| crystal | space group | case | functional | remark | result | measured |
|---|---|---|---|---|---|---|
| TaAsI | P6̄m2, no. 187 | - | DFT (LDA) | - | volume 21.9 Å³/atom | - |
| Ta₂TiCo₉ | P3̄m1, no. 164 | - | DFT-PBE | - | volume 11.8 Å³/atom | - |
| HfMo₂N₃ | C2/m, no. 12 | - | DFT-r2SCAN | - | shortest distance from Hf to its first shell of neighbours 2.186 Å; longest distance from Hf to its first shell of neighbours 2.277 Å | - |
| calcium stannate | Pm3̄m, no. 221 | same cell size and shape as SrSnO₃ | DFT-PBE | without LO-TO splitting | highest zone-center phonon 657 cm-1 | - |
| CdMnO₂ | P3m1, no. 156 | same cell size and shape as CdZnO₂ | DFT (LDA) | - | density of states within about 0.4 eV of the Fermi level 0.231 states/eV per atom; spin polarisation near the Fermi level 36.05 %; largest spin moment on one atom 4.451 μB | - |
| ZrSSe | - | sheet | DFT-r2SCAN | doubtful | electron affinity 5.08 eV | - |
| fluorite titanium dioxide | Fm3̄m, no. 225 | - | DFT-PBEsol | - | formation energy -2.86 eV/atom | TiO2 (phase not stated): formation enthalpy -944.7 kJ/mol (298 K) |
| GeSb₂Se₄ | - | sheet, uniaxially strained in-plane by -2%, normal to a shortest lattice vector | DFT (LDA) | doubtful | ionization potential 4.82 eV | - |
| YPd₃N₂I₂ | Cc, no. 9 | -4.5% isotropic strain within the (001) plane | SevenNet-l3i5 (machine-learned potential) | - | mean in-plane stress, positive in tension -1.141 GPa | - |
| TaMo | Cmmm, no. 65 | +1.5% isotropic strain within the (100) plane | DFT-PBE | - | lowest optical phonon at the zone centre (negative if imaginary) 162.6 cm⁻¹ | - |
| Ba₂ZrTiO₆ | P4/mmm, no. 123 | uniaxial [001] strain of +0.8% | DFT-PBEsol | - | lattice constant a 4.092 Å; lattice constant c 8.194 Å; density 6.168 g/cm³; mean distance to the nearest neighbour 2.175 Å; shortest distance from Zr to its first shell of neighbours 2.046 Å; longest distance from Zr to its first shell of neighbours 2.146 Å | - |
| In₃AlP₃As | P3m1, no. 156 | - | DFT (LDA) | - | electron effective mass 0.05 m_e | - |
| SnGeSi₁₄ | P4̄2m, no. 111 | - | optB88-vdW | - | theoretical smallest direct gap 0.401 eV | - |
| MgZnO2 | P-4m2 | -1.5% biaxial strain in the (001) plane | rigid-ion Morse (force field) | - | volume 11.8 Å³/atom | - |
| baddeleyite-type hafnium oxide | - | strained +1.8% in shear between [001] and [010] | optB88-vdW | - | electron effective mass 1.49 m_e | - |
| TaNb₂C₃ | P3̄m1, no. 164 | -1.6% isotropic strain within the (0001) plane | DFT-PBE | - | volume 11.0 Å³/atom | - |